Computed values

Q: What does r²SCAN give for the point defect V_Sr⁰ in orthorhombic HgAgSr [Pnma] (μ_Sr at the Sr-rich limit)?
A: The formation energy is 2.2 eV.

Task: estimate the r²SCAN result for a neutral O vacancy in BiZrO4 [P-1] (O-rich).
Answer: formation energy 1.1 eV

Task: estimate the HSE06 result for a neutral S vacancy in CuHg2GaS4 [I-4] (S-rich).
Answer: formation energy 2.0 eV

Task: estimate the r2SCAN+rVV10 result for the point defect V_Cd⁰ in trigonal Cd2HgTe3 [P3m1] (μ_Cd at the Cd-rich limit).
Answer: formation energy 2.3 eV

Task: estimate the r²SCAN result for the point defect V_O⁰ in cubic perovskite MoBaO3 [Pm-3m] (μ_O at the O-rich limit).
Answer: formation energy 5.8 eV

Q: What does r²SCAN give for the point defect V_Zn⁰ in orthorhombic Zn2IrTi [Pmmn] (μ_Zn at the Zn-rich limit)?
A: The formation energy is 1.4 eV.

Q: What does r²SCAN give for the point defect V_N⁰ in orthorhombic NiEuN [Pnma] (μ_N at the N-rich limit)?
A: The formation energy is 2.7 eV.

Q: What does r2SCAN+rVV10 give for the point defect v_Se⁰ in cubic V4SiSe4S4 [F-43m] (μ_Se at the Se-rich limit)?
A: The formation energy is 2.9 eV.

Q: What does r2SCAN+rVV10 give for the point defect V_Se⁰ in tetragonal GaCd2AgSe4 [I-42m] (μ_Se at the Se-rich limit)?
A: The formation energy is 2.7 eV.

Task: estimate the r²SCAN result for a neutral N vacancy in Lu3HfN4 [Cmmm] (N-rich).
Answer: formation energy 4.6 eV

Task: estimate the r²SCAN result for the point defect V_Sb⁰ in cubic Pt3Pr3Sb4 [I-43d] (μ_Sb at the Sb-rich limit).
Answer: formation energy 1.7 eV

Task: estimate the r²SCAN result for the point defect V_In⁰ in orthorhombic In2IrCa [Cmcm] (μ_In at the In-rich limit).
Answer: formation energy 2.2 eV

Q: What does r2SCAN+D4 give for a neutral Se vacancy in GaSe2 [P-1] (Se-rich)?
A: The formation energy is 0.9 eV.

Q: What does r²SCAN give for the point defect V_Sb⁰ in half-Heusler PtMgSb [F-43m] (μ_Sb at the Sb-rich limit)?
A: The formation energy is 2.6 eV.

Task: estimate the r²SCAN result for the point defect V_Mn⁰ in triclinic Al11Mn4 [P-1] (μ_Mn at the Mn-rich limit).
Answer: formation energy 1.6 eV

Q: What does r2SCAN+rVV10 give for a neutral S vacancy in NaInS2 [R-3m] (S-rich)?
A: The formation energy is 3.3 eV.